Calculated properties

[MACE-MPA-0 (machine-learned potential)] NaLiSbNbS₆ in R3: average volume per atom = 24.6 Å^3/atom
[r2SCAN meta-GGA] ordered Rb₀.₅K₀.₅NbO₃ in P4/mmm, ε_[001] = -0.8%, uniaxial: electron effective mass m* = 0.42 mₑ
[SevenNet-0 (machine-learned potential)] W₅Ge₃ in P6₃/mcm, biaxial ε∥ = +0.5%, (101̄0) plane: E_strain = -0.809 meV atom⁻¹, average in-plane stress (σxx + σyy)/2 (tensile > 0) = 0.386 GPa
[DFT (PBE)] ordered Sn₀.₂₅Si₀.₇₅O₂ in Fmm2, at p = 3 GPa (remark: doubtful): directionally averaged hole effective mass (harmonic mean) = 2.042 mₑ